Simulation summary

| crystal | symmetry | system | theory | remark | defect formation energy [eV] |
|---|---|---|---|---|---|
| vysotskite (palladium(II) sulfide) | P4_2/m, tetragonal | neutral palladium monovacancy (site 2 of 3), 32-site supercell, μ_Pd at the Pd-rich limit | PBEsol | doubtful: it includes the strain energy of another functional's geometry | 2.5 |
| GaBSb2 | P-4m2 | neutral Sb interstitial, 32-atom cell, from the pure elements | r2SCAN | - | 3.2 |
| hcp ruthenium metal | P6_3/mmc, hexagonal | neutral interstitial boron, 36-atom host supercell, chemical potentials taken from the elemental phases | r2SCAN | doubtful: it includes the strain energy of another functional's geometry | 0.9 |
| In3AlO6 | R3 | neutral Al-on-In antisite (site 2 of 3), 40-atom cell, from the pure elements | PBE | - | -2.9 |
| SnC | P63mc | neutral C interstitial, 36-atom cell, Sn-rich | PBEsol | - | 3.3 |
| 3R-copper gallium oxide | - | neutral copper monovacancy, 28-atom host supercell, chemical potentials taken from the elemental phases | PET-OMat-S (machine-learned potential) | - | 0.8 |
| HfSTe | - | neutral antisite sulfur on the tellurium sublattice in a sheet, supercell of 36 atoms at an in-plane biaxial strain of +2%, chemical potentials of the pure elements | PBE | - | -1.1 |
| ruthenium(III) bromide | P6_3/mcm, hexagonal | neutral interstitial hydrogen, 24-site supercell, μ_Ru at the Ru-rich limit | PBE | doubtful: it includes the strain energy of another functional's geometry | 0.6 |
| ordered W0.75Mo0.25S0.75Se1.25 | P3m1, trigonal | neutral selenium monovacancy (site 5 of 5), 36-atom host supercell, chemical potentials taken from the elemental phases | PBE+D3(BJ) | - | 3.0 |
| silver(II,III) oxide | P2_1/c, monoclinic | neutral oxygen self-interstitial, 28-site supercell, μ_Ag at the Ag-rich limit | PET-MAD-S 1.6 (machine-learned potential) | - | 1.4 |
| Be4TeO7 | F-43m, cubic | neutral oxygen monovacancy (4-fold site), 48-atom host supercell, chemical potentials taken from the elemental phases | PBEsol | - | 7.2 |
| LiBr | I4/mmm | neutral Br vacancy, under +2% of biaxial strain in the (001) plane, 32-atom cell, Br-rich | PBE | - | 4.1 |
| Bi3TeSe2 | P3m1, trigonal | neutral antisite selenium on the bismuth sublattice (site 6 of 6), 36-atom host supercell, chemical potentials taken from the elemental phases | rev-vdW-DF2 | - | 1.8 |
| layered hexagonal aluminum nitride | - | neutral interstitial lithium, 32-site supercell, μ_N at the N-rich limit | PW91 | doubtful: it includes the strain energy of another functional's geometry | 4.5 |
| ScGe2SbTe5 | P3m1 | neutral Te vacancy (next to 6 Ge), 36-atom cell, from the pure elements | rev-vdW-DF2 | - | 2.4 |
| Sr2HfSnO6 | I4/m, tetragonal | neutral oxygen monovacancy (4-fold site), 30-atom host supercell, chemical potentials taken from the elemental phases | PBEsol | - | 4.6 |